Simulation summary

Calculations on an isolated slab with 8 metal-atom layers built from bulk P21/c Hf0.5Zr0.5O2 in the (011) orientation (Hf and Zr in alternate planes, with 1 × (O replaced by 2 Cl) on each face per 38 Å² cell) with r²SCAN+rVV10 (remark: not checked against measurements) yield a ⟨d_bond⟩ in cation layer 7 from the higher-E_vac face of 2.127 Å and a ⟨d_bond⟩ in cation layer 8 from the higher-E_vac face of 2.174 Å.